First-principles data

Q: What does PBE+D3(BJ) give for a 2D form of HfTiSe₄ [C2/m] (2 layers)?
A: The mean distance to the closest neighbouring atom is 2.582 Å, the thickness between the outermost atoms is 9.233 Å and the mean interlayer spacing ⟨d⟩ is 6.022 Å.

Task: estimate the PBE result for Vac_I× in CdHgAsI [R3m] (28-atom cell).
Answer: calculated E_LUMO − E_HOMO 0.000 eV and calculated largest Eg near the Fermi energy 0.271 eV

Task: estimate the EAM (force field) result for PtAu [P4/mmm].
Answer: V/N 16.1 Å³/atom

Q: What does PET-OMat-S (machine-learned potential) give for LaPd₂Pt₃ [Cmmm]?
A: The incompressibility is 150 GPa.

Q: What does PBE0@PBE give for the (110) surface plane of Na₂PtH₆ [Fm3̄m] (10.2 Å film)?
A: The calculated E_gap is 5.40 eV.

Task: estimate the LDA result for the (001) surface plane of Ga₂PAs [C2/m] (6.7 Å film) (remark: doubtful: it includes the strain energy of another functional's geometry).
Answer: specific surface energy 0.81 J/m2

Task: estimate the HSE06 result for the (11-20) surface of CsRb3IrCuC4 [P3m1] (5.5 Å film).
Answer: EA 0.91 eV

Q: What does PBEsol give for a sheet of MgFeClI2Br?
A: The maximum atom-resolved spin moment is 3.393 Bohr magnetons.

Task: estimate the PBEsol result for B1 hafnium monocarbide.
Answer: DOS within ~0.4 eV of EF 0.143 states/eV per atom

Task: estimate the r2SCAN result for MnPtNi₆ [P4/mmm].
Answer: V/N 11.6 Å³/atom

Task: estimate the r2SCAN result for the (111) surface of Fe3Ge [Pm-3m] (4.2 Å film) (remark: doubtful: it includes the strain energy of another functional's geometry).
Answer: specific surface energy 1.73 J/m2

Q: What does LDA give for the (100) surface plane of Ge₃Si₂C [Imm2] (3.6 Å film)?
A: The specific surface energy is 1.00 J/m2.